Computed values

Compound & Space group & System & Method & Computed band-gap energy [eV] & lab value \\
\hline
trigonal BaAl$_2$Si$_2$O$_8$ & #147 & - & LDA & 4.92 & - \\
tetragonal ZnMoPt$_6$ & #123 & - & optB86b-vdW & 0.00 & - \\
trigonal Cd$_5$MgS$_4$Te$_2$ & #156 & - & HISS & 1.11 & - \\
trigonal CsZnBiF$_6$ & #149 & -1% (10$\bar{1}$0) biaxial strain & GW (G0W0 from HSE06) & 7.85 & - \\
orthorhombic V$_6$Pd$_2$CuAu & #38 & - & HSE06 & 0.00 & - \\
InAl2PAs2 & Cm & - & HSE06 & 1.97 & - \\
2H delafossite AuAlO$_2$ & - & - & r2SCAN-L & 0.83 & - \\
trigonal ZrSn$_2$S$_2$Se$_4$ & #156 & -2.4% [0001] uniaxial strain & HSEsol & 1.17 & - \\
SiO2 & C2221 & at 2 GPa & PBEsol & 5.70 & SiO2 (quartz, P3121) at ambient pressure: band gap = 9.0 eV (approximate) \\
Rb2ScO6Cl & Fm-3m & - & SCAN+rVV10 & 0.56 & - \\
rhombohedral CsRhSe$_2$ & #160 & - & r2SCANh & 1.77 & - \\
Ga4TeS3 & P3m1 & - & rVV10 & 0.00 & - \\